We ran SevenNet-l3i5 (machine-learned potential) on the (110) surface plane of Mo2C in #60 (film thickness 7.4 Å) and found that its surface energy is 3.35 J/m2.

When a 2D form of Na2PdCl6 in #148 (4-layer-thick film) is calculated with rVV10, the electron affinity is 6.38 eV.

When the (101) surface of BaNiGe in P4/nmm (11.3 Å film) is calculated with r2SCAN, the density of states within about 0.2 eV of the Fermi level is 0.733 states/eV per atom.

When the (110) surface plane of Fe5Pt2PdNi2 in #123 (film thickness 7.4 Å) is calculated with r2SCAN, the density of states within about 0.2 eV of the Fermi level is 0.751 states/eV per atom, the spin polarisation near the Fermi level is -64.87 % and the largest spin moment on one atom is 3.378 μB.

We ran AM05 on Pu2RuOsB8 in #38 (remark: not the ground state) and found that its net magnetic moment is 0.74 μB/atom.

We ran PBEsol on a neutral Pd vacancy (V_Pd) (site 3 of 4) in LaHf2Pd9 in #123 (24-atom cell, μi = μi(pure element)) and found that its formation energy is 2.50 eV.

We ran r2SCAN on LiMgRh8Zn2Ga4 in #139 and found that its density is 9.793 g/cm³, its mean distance to the nearest neighbour is 2.583 Å, its lattice constant a is 5.976 Å, its lattice constant c is 12.01 Å, its mean distance from Mg to its 8 nearest neighbours is 2.625 Å and its mean distance from Li to its 8 nearest neighbours is 2.575 Å.

When a neutral Ti vacancy (V_Ti) in TiSn2 in #70 (36-site supercell, μ_Ti at the Ti-rich limit) is calculated with N12 (remark: doubtful: it includes the strain energy of another functional's geometry), the formation energy is 2.18 eV.

We ran r2SCAN on Co substituting for Pd (Co_Pd) in B2 PdCu in #221 (1 out of 16) and found that its density of states within about 0.4 eV of the Fermi level is 0.774 states/eV per atom, its spin polarisation near the Fermi level is -10.25 %, its net spin moment of the cell is 2.352 μB and its largest spin moment on one atom is 2.059 μB.

We ran r2SCAN on the (100) surface plane of V4Al3 in #139 (film thickness 6.2 Å) and found that its work function is 3.52 eV.

We ran HSE06 on Pb substituting for Zr (Pb_Zr) in ZrTi2TaN4 in #10 (1 out of 4) (remark: doubtful: it includes the strain energy of another functional's geometry) and found that its substitution energy is 8.39 eV.

We ran HSE06 on the (010) surface plane of Ba5ZnIn2 in #55 (film thickness 14.1 Å) and found that its calculated band gap is 0.00 eV.